Simulation summary

Within optB88-vdW, CuIrGa2 in Fm-3m (remark: doubtful: it includes the strain energy of another functional's geometry) is found to have a heat of formation of -0.08 eV per atom. VRh3 in #221 (+1.2% uniaxial strain along [001]) was studied in DFT-HSE06, where its calculated Eg equals 0.00 eV. Within DFT-PBEsol, Ca4AsSbO in #107 is found to have a heat of formation of -1.72 eV per atom. VCu3 in #221 was studied in WC, where its density of states within about 0.2 eV of the Fermi energy equals 0.668 states/eV per atom, its mean magnitude of the group velocity on the Fermi surface equals 3.546 10⁵ m/s, its electron spin polarization in an energy window around EF equals -11.35 % and its max. atomic spin moment ms equals 2.047 μB. Within r²SCAN-L, MgInZr8Cu2 in #139 is found to have a density of states within about 0.4 eV of the Fermi energy of 0.853 states/eV per atom. V2MoCu in #123 was studied in MACE-MPA-0 (machine-learned potential), where its volume per atom equals 13.5 Å^3/atom. Pb6HgS6Se in #160 was studied in DFT-HSE06 (remark: without LO-TO splitting), where its highest optical phonon frequency at Γ equals 252 cm^-1. Within DFT-HSE06, Ba2CdCaSe4 in P2/m (on the lattice of Ba2SrCaSe4) is found to have a calculated Eg of 2.06 eV. SrCaO2 in #123 was studied in DFT-r2SCAN, where its static dielectric constant ε0 equals 24.5. Within CAM-B3LYP, K3Lu3SeS5 in #157 is found to have a compression modulus of 46 GPa. Within DFT-r2SCAN, VNb2 in #164 is found to have a density of states within about 0.2 eV of the Fermi energy of 1.540 states/eV per atom, an orientationally averaged unscreened plasma frequency of 6.524 eV, a ħω_p,ab of 6.386 eV, an intraband plasma energy for polarisation parallel to the c axis of 6.790 eV, a direction-averaged ρλ of 5.193 10⁻¹⁶ Ω m² and a basal-plane resistivity scaling figure of merit (ρ0λ) of 5.323 10⁻¹⁶ Ω m². Within PET-OMAD-S (machine-learned potential), CaMg5Sb4 in #164 is found to have a compression modulus of 42 GPa.